crystal  symmetry  functional  remark  excess enthalpy over a mechanical mixture of R3m HgZnSeTe and R3m HgZnSeS [meV per atom]
Hg2Zn2Se2TeS  R3m, rhombohedral  LDA  doubtful: the cell and its end members may not have kept one structure  20.45